formula; symmetry; system; functional; result
orthorhombic HfNiP; Pnma; neutral vacancy on the nickel sublattice, cell size N_atoms = 24; HSE12s; mean density of states in a window of roughly ±0.4 eV centred on E_F 0.340 states/eV per atom
trigonal Ba₃ScTi₂O₉; P3̄m1; -; GGA-PBEsol; "mean density of states in a window of roughly ±0.4 eV centred on E_F 0.552 states/eV per atom; spin polarization around the Fermi energy -14.04 %; Voigt–Reuss–Hill shear modulus 91.10 GPa; E_Hill 228.6 GPa; C11 277.9 GPa; C12 95.56 GPa"
Sr2Zn4GaSn3; P-4m2; neutral Zn vacancy (site 3 of 3), 30-atom cell; r2SCAN meta-GGA; mean density of states in a window of roughly ±0.4 eV centred on E_F 0.286 states/eV per atom
Au7CuIn2Sb2; C2/m; neutral Au-on-In antisite, 24-atom cell; HSE06 hybrid DFT; mean density of states in a window of roughly ±0.4 eV centred on E_F 0.335 states/eV per atom
MgCdHg3O5; Cm; -; optPBE-vdW; mean density of states in a window of roughly ±0.4 eV centred on E_F 0.154 states/eV per atom
cubic Ir₇Si; Fm3̄m; -; OFR2; mean density of states in a window of roughly ±0.4 eV centred on E_F 0.810 states/eV per atom
hexagonal Ru₂Co₃Cu₅; P6̄m2; -; TM; "mean density of states in a window of roughly ±0.4 eV centred on E_F 0.748 states/eV per atom; spin polarization around the Fermi energy -11.45 %; maximum spin magnetic moment on a single atom 1.469 μ_B"
trigonal Hf₅NbC₃; P31m; -; HSE06 hybrid DFT; "mean density of states in a window of roughly ±0.4 eV centred on E_F 0.530 states/eV per atom; enthalpy of mixing ΔH_mix from the P3̄m1 end members Nb₂C and Hf₂C 17.16 meV per atom"
monoclinic Ta₃Nb₈; C2/m; -; optPBE-vdW; mean density of states in a window of roughly ±0.4 eV centred on E_F 1.423 states/eV per atom
WGe2; I4/mmm; Mg substituting for W, 1 in 9; r2SCAN+SOC; mean density of states in a window of roughly ±0.4 eV centred on E_F 0.242 states/eV per atom
NiAs-type TiS; -; boron substituting for sulfur, substitution level 1/18; GGA-PBEsol; mean density of states in a window of roughly ±0.4 eV centred on E_F 0.592 states/eV per atom
hexagonal Ti₂RhGa₃; P6₃/mmc; lead substituting for gallium (11-fold site), substitution level 1/18; r2SCAN+SOC; mean density of states in a window of roughly ±0.4 eV centred on E_F 0.557 states/eV per atom
MgAg6Bi; P-6m2; Cd substituting for Ag (site 2 of 2), 1 in 18; GGA-PBEsol; mean density of states in a window of roughly ±0.4 eV centred on E_F 0.326 states/eV per atom
orthorhombic Ca₅Zn₂Sb; Fmmm; neutral vacancy on the calcium sublattice (14-fold site), cell size N_atoms = 32; GGA-PBEsol; mean density of states in a window of roughly ±0.4 eV centred on E_F 0.846 states/eV per atom
RuCo4Ni3; Pmmm; neutral Co vacancy (next to 4 Co, 6 Ni and 2 Ru), 32-atom cell; GGA-PBEsol; "mean density of states in a window of roughly ±0.4 eV centred on E_F 1.427 states/eV per atom; spin polarization around the Fermi energy -27.03 %; total magnetic moment per cell 30.36 μ_B; maximum spin magnetic moment on a single atom 1.751 μ_B"
cubic NbCo₅; F4̄3m; neutral vacancy on the cobalt sublattice (6-fold site), cell size N_atoms = 24; GGA-PBEsol; "mean density of states in a window of roughly ±0.4 eV centred on E_F 1.331 states/eV per atom; spin polarization around the Fermi energy -59.50 %; total magnetic moment per cell 22.02 μ_B; maximum spin magnetic moment on a single atom 1.534 μ_B"
tetragonal V₃FePt₁₂; P4/mmm; -; vdW-DF-cx; "mean density of states in a window of roughly ±0.4 eV centred on E_F 1.124 states/eV per atom; spin polarization around the Fermi energy 24.09 %; maximum spin magnetic moment on a single atom 3.221 μ_B"
Cr3Si-type Nb₃Si; -; palladium substituting for niobium, substitution level 1/24; r2SCAN+SOC; mean density of states in a window of roughly ±0.4 eV centred on E_F 0.833 states/eV per atom
tetragonal Ti₂Pt₂Pd; P4/mbm; zinc substituting for platinum, substitution level 1/12; HSEsol; mean density of states in a window of roughly ±0.4 eV centred on E_F 0.368 states/eV per atom
trigonal Hf₃ZrS₅Te₃; P3m1; bismuth substituting for tellurium (site 3 of 3), substitution level 1/12; HSE06+D3(BJ); mean density of states in a window of roughly ±0.4 eV centred on E_F 0.166 states/eV per atom
1T-NbS₂; P3̄m1; nitrogen substituting for sulfur, substitution level 1/18; HSE06+D3(BJ); mean density of states in a window of roughly ±0.4 eV centred on E_F 0.235 states/eV per atom
monoclinic La₃Co₂Ni₄; C2/m; barium substituting for lanthanum (site 2 of 2), substitution level 1/9; r2SCAN meta-GGA; mean density of states in a window of roughly ±0.4 eV centred on E_F 0.809 states/eV per atom
VCu5; P2/m; -; LAK; "mean density of states in a window of roughly ±0.4 eV centred on E_F 0.499 states/eV per atom; spin polarization around the Fermi energy 19.00 %; maximum spin magnetic moment on a single atom 2.027 μ_B"
tetragonal Pt₈In₂P; P4/mmm; neutral indium self-interstitial, cell size N_atoms = 33; r2SCAN+SOC; mean density of states in a window of roughly ±0.4 eV centred on E_F 0.314 states/eV per atom